At the HSE06+MBD-FI (on r2SCAN+rVV10's structures) level, Fe2Ga2S5 [P-3m1] (scheme: MBD-FI, parts: layers) shows an E_exf (HSE06+MBD-FI) of 10.9 meV/Å^2.
At the r2SCAN+rVV10 level, DyMg2Cr3S8 [R-3m] (remark: with most of the surface rearranged) shows an elongation of the equilibrium morphology of 1.02, a Wulff shape flatness of 1, a weighted surface energy γ̄ (Wulff shape) of 0.85 J/m2 and an E_f of a 5 nm nanoparticle of -1.295 eV per atom.
According to r2SCAN+rVV10, CoCr3Te8 [C2/m] has an exfoliation energy per unit area of 27.77 meV/Å^2.
At the r2SCAN+U level, a neutral missing oxygen atom in CoAs₂O₆ [P3̄1m, #162] (oxygen chemical potential at its upper limit) shows an energy of formation of 4.04 eV.
According to r2SCAN, CsCO₂N₅ [C2/c, #15] has a formation enthalpy of -0.15 eV per atom.
At the r2SCAN level, a (202̄1)-oriented surface of Sc₄GeN₃ [P6₃/mmc, #194] shows a surface energy of 1.83 J/m2.
According to r2SCAN, a (111̄)-oriented surface of Ti₃Zr₂Ge₄ [P2₁/c, #14] has a work function φ of 4.40 eV.
At the NEVPT2 level, MgZnS2 [Pna21] shows a Co(II) ⁴T1(F) d–d band energy of 0.798 eV and a Co²⁺ ⁴A_2 → ⁴T_1(P) transition energy of 2.34 eV.
According to r2SCAN+rVV10, IrNi₂ [Immm, #71] has a formation enthalpy of 0.03 eV per atom.
According to r2SCAN+rVV10, Cd₃Ca₂Se₅ [I4̄m2, #119] has a proportion of the equilibrium crystal habit covered by {001} faces of 4.2 %.
At the HSE06 level, Ca16AgSi7O32 [Cm] shows a theoretical band gap of 2.14 eV.
According to r2SCAN, FeGaAl [Pmmm] has a mean energy for a set of vacant lattice sites of 1.76 eV.
At the r2SCAN level, a single chromium impurity atom in Nb₅TiC₆ [C2/m, #12] shows a solution energy of Cr of 0.46 eV, a ΔH_sol(Cr) at saturation of 0.46 eV and a Cr impurity relaxation volume Ω_rel of -3.2 Å^3.
According to derived from HSE06, and from the study of self-trapping (r2SCAN, with the carrier's self-interaction removed), with any spin-orbit correction, TiGeO₄ [Cmmm, #65] has a theoretical bandgap with any SOC correction, minus the depth of the electron polaron level of 2.28 eV.
According to r2SCAN+rVV10, GaO [Imm2, #44] has an elongation of the equilibrium morphology of 1.07.
According to r2SCAN, a (111)-oriented surface of VBaKO₄ [Pnma, #62] has a surface energy of 0.56 J/m2.
According to HSE06, GeSi15F64 [P-43m] has a theoretical band gap of 9.28 eV.
According to r2SCAN, SrYF5 [C2/c] has a volume per atom of 13.6 A^3/atom.
At the r2SCAN level, TlZr₂N [P6₃/mmc, #194] shows a formation enthalpy of -1.12 eV per atom.
According to r2SCAN, Ba3PdZn2 [Pnma] has a theoretical band gap of 0.00 eV.
According to the study of doping limits (r2SCAN, against HSE06's band edges), WSb₂O₆ [P1̄, #2] has an E_CBM − E_pin for n-type doping of -0.32 eV, a lowest Fermi level attainable by p-type doping, referenced to the VBM of 0.96 eV and a lower of the two doping limits, each measured into the gap from its band edge of -0.32 eV.
According to r2SCAN+U, Ba2Nd2Fe4O11 [Cmmm] has a density ρ of 6.57 g cm⁻³ and a decomposition energy (negative if stable) of 2 meV atom⁻¹.
At the r2SCAN level, Sc2MgCu3 [P4/mmm] shows a density ρ of 5.13 g cm⁻³, a decomposition energy (negative if stable) of 32 meV atom⁻¹, a cohesive energy of 3.77 eV per atom and a DOS at the Fermi level of 0.62 per eV per atom.
At the r2SCAN level, CaAsI [P2₁/m, #11] shows a formation enthalpy of -1.35 eV per atom.
According to r2SCANh, Y₂₇BN₂₆ [Fm3̄m, #225] (remark: the magnetic order is undecided) has a maximum on-site magnetic moment of 1.04 μ_B and a saturation magnetisation μ_0M_s of 0.03 T.
At the HSE06 level, LuP₃O₉ [Cc, #9] shows a theoretical smallest direct gap of 7.66 eV and a theoretical Eg^SOC of 7.63 eV.
At the r2SCAN level, Ga₆PdLa [P4/mmm, #123] shows a density ρ of 7.25 g cm⁻³, a decomposition energy (negative if stable) of -18 meV atom⁻¹, a cohesive energy of 3.71 eV per atom and a DOS at the Fermi level of 0.30 per eV per atom.
At the r2SCAN+rVV10 level, K2SrNb2O7 [I4/mmm] shows a formation enthalpy of -2.95 eV per atom.
At the r2SCAN level, Pt₂Ni₃Fe₃ [Pmmm, #47] shows a G of 94 GPa and an E of 245 GPa.
According to r2SCAN+D4, Sc₂C [P3̄m1, #164] has a maximum on-site magnetic moment of 0.10 μ_B, a saturation magnetisation μ_0M_s of 0.00 T, a magnitude of the spin polarisation of the Fermi-level density of states of 0.00 % and a min(E_non-FM) − EFM of -26 meV per magnetic atom.
At the r2SCAN+rVV10 level, Nb₃BiTe₃ [P6₃/m, #176] shows a G of 35 GPa and an E of 90 GPa.
According to r2SCAN+U+rVV10, CuLi₃F₆ [R3̄, #148] has an incompressibility of 64 GPa.